Computed values

Nb3B3C (space group Cmcm) by r²SCAN -> superconducting temperature at other mu star (0.10) 4.3 K, superconducting temperature at other mu star (0.16) 1.6 K
orthorhombic HIO3 (space group P2_12_12_1) by r²SCAN+rVV10 and r²SCAN -> electron Frohlich coupling 3.10, electron polaron binding 188 meV, electron polaron mass 3.7 m_e, hole Frohlich coupling 3.37, hole polaron binding 205 meV, hole polaron mass 5.0 m_e
AgNbS3 (space group Cmcm) by r²SCAN -> rms displacement at 298 K (S, a) 0.080 Å, rms displacement at 298 K (S, b) 0.085 Å, rms displacement at 298 K (S, c) 0.073 Å
BaMg2O3 (space group Immm), holes by r²SCAN+SOC -> Seebeck coefficient at 600 K (doping 1e+18 per cm³) 680 μV/K, Seebeck coefficient at 600 K (doping 1e+19 per cm³) 483 μV/K, Seebeck coefficient at 600 K (doping 1e+20 per cm³) 298 μV/K, Seebeck coefficient at 600 K (doping 1e+21 per cm³) 178 μV/K
trigonal BaNiTeO6 (space group P312) by r²SCAN+U -> rms displacement at 298 K (Ba, c) 0.074 Å, rms displacement at 298 K (Ba, perpendicular to c) 0.097 Å, rms displacement at 298 K (Ni, c) 0.075 Å, rms displacement at 298 K (Ni, perpendicular to c) 0.061 Å, rms displacement at 298 K (Te, c) 0.072 Å, rms displacement at 298 K (Te, perpendicular to c) 0.060 Å
La2CoTi3O10 (space group I-4m2) by r²SCAN+U and HSE06 -> largest shear thickness coupling k2 0.0 %, largest clamped film e31f 0.10 C/m², largest harvesting figure 0.04 GPa
matlockite-type SrBrF (space group P4/nmm) by r²SCAN -> vibrational free energy (50 K) 29 meV/atom, vibrational free energy (100 K) 24 meV/atom, vibrational free energy (200 K) 3 meV/atom, vibrational free energy (298 K) -29 meV/atom, vibrational free energy (600 K) -171 meV/atom, vibrational free energy (1000 K) -418 meV/atom
orthorhombic C10H8CdCl2N2 (space group Pban), hole carriers by r²SCAN+SOC -> Seebeck coefficient at 600 K (doping 1e+18 per cm³) 739 μV/K, Seebeck coefficient at 600 K (doping 1e+19 per cm³) 540 μV/K, Seebeck coefficient at 600 K (doping 1e+20 per cm³) 342 μV/K, Seebeck coefficient at 600 K (doping 1e+21 per cm³) 147 μV/K